Calculated properties

r2SCAN gives ordered Hf₀.₅Ti₀.₅Zn₂ [Pmmm, #47] (remark: metallic, and in good metals electrons carry most of the heat) a bulk over shear modulus of 1.54, a longitudinal sound speed of 5.02 km/s, a transverse sound speed of 2.96 km/s, a mean sound speed of 3.28 km/s, a Debye temperature of 389 K and a minimum lattice thermal conductivity of 0.97 W/(m K).
r2SCAN gives YZr₂Cu₄Ge₄ [Immm, #71] a nearest neighbours (Cu–Ge) of 2.43 Å, a nearest neighbours (Y–Ge) of 2.88 Å and a nearest neighbours (Zr–Ge) of 2.89 Å.
r²SCAN+U predicts that spinel HgCr₂O₄ has a sizes of spin moments (with spin-orbit coupling, Cr) of 2.50 μB and a net spin moment (with spin-orbit coupling) of 6.00 μB per formula unit.
r2SCAN predicts that TiTa₃Al₂C₂ [P3m1, #156] has a colour CIELAB (L*) of 72, a colour CIELAB (a*) of 5, a colour CIELAB (b*) of 1 and a colour CIELAB (C*) of 5.
r2SCAN predicts that IrAu₃Zn₄ [P4/mmm, #123] has an electrons per atom (filled shells, Ir 5d) of 8.5, a band centre from the Fermi level (filled shells, Ir 5d) of -2.59 eV, an electrons per atom (filled shells, Au 5d) of 9.8, a band centre from the Fermi level (filled shells, Au 5d) of -5.16 eV, an electrons per atom (filled shells, Zn 3d) of 10 and a band centre from the Fermi level (filled shells, Zn 3d) of -7.70 eV.
r²SCAN+U gives ZnFe₂O₄ [P3m1, #156] a formation energy of -1.70 eV per atom. When ZnFe2O4 (Fd-3m) is measured, the formation enthalpy is -1179 kJ/mol (298 K).
r2SCAN predicts that Ir₂FeAl [P4/mmm, #123] has a mean interband ε2 from 800 to 2500 nm of 17.
r2SCAN predicts that NpCm₂N₄ [Pbam, #55] has an other spins edge below the valence band top of 0.79 eV and an other spins edge above the conduction band bottom of 0.84 eV.